Calculated properties

DFT-PBEsol predicts that a neutral Li interstitial (Li_i) in cubic BaSnO3 [Pm-3m] (35-atom cell) has a maximum displacement of a host atom from its unrelaxed position of 0.371 Å. r2SCAN+D3(BJ) gives the neutral O self-interstitial (O_i) in PdNb2O3S3 [Cm] (27-atom cell) a maximum displacement of a host atom from its unrelaxed position of 0.560 Å.